Nb2LaKO6 (P4/mmm) by DFT (r2SCAN) => density 5.821 g/cm³, mean distance to the nearest neighbour 2.170 Å, lattice constant a 4.047 Å, lattice constant c 8.010 Å, mean distance from the Nb site to its 6 nearest neighbours 2.021 Å
B2 RhAl by DFT (PBEsol) => density 8.210 g/cm³, mean distance to the nearest neighbour 2.574 Å, lattice constant a 2.973 Å, mean distance from the Rh site to its 8 nearest neighbours 2.574 Å; vs experiment: density = 8.1 g/cm³ (X-ray), a = 2.981 Å (B2)
AlGa2Sc2N5 (R3m) by DFT (PBEsol) => density 5.464 g/cm³, mean distance to the nearest neighbour 2.129 Å, lattice constant a 3.057 Å, lattice constant c 36.76 Å, mean distance from the Ga site to its 6 nearest neighbours 2.134 Å
HgPdPb2O4 (P4/mmm) by DFT (PBEsol) => density 9.180 g/cm³, mean distance to the nearest neighbour 2.144 Å, lattice constant a 3.924 Å, lattice constant c 9.227 Å, mean distance from the Pb site to its 8 nearest neighbours 2.775 Å
Al2In6N7P (Cm) by DFT (PBE) => density 5.757 g/cm³, mean distance to the nearest neighbour 2.096 Å, lattice constant a 24.11 Å, lattice constant b 3.518 Å, lattice constant c 6.131 Å, β of the conventional cell 104.7 °
GePbCSn (R3m) by rev-vdW-DF2 => density 7.034 g/cm³, mean distance to the nearest neighbour 2.358 Å, lattice constant a 4.058 Å, lattice constant c 20.39 Å, mean distance from the Pb site to its 3 nearest neighbours 2.444 Å
ZrSnSr2O6 (I4/m) by DFT (PBEsol) => density 5.914 g/cm³, mean distance to the nearest neighbour 2.169 Å, lattice constant a 5.720 Å, lattice constant c 8.258 Å, mean distance from the Zr site to its 6 nearest neighbours 2.076 Å
SbGaAsN (I2_12_12_1) by DFT (PBEsol) => density 5.980 g/cm³, mean distance to the nearest neighbour 2.184 Å, lattice constant a 4.889 Å, lattice constant b 5.601 Å, lattice constant c 11.37 Å, mean distance from the Sb site to its 2 nearest neighbours 2.378 Å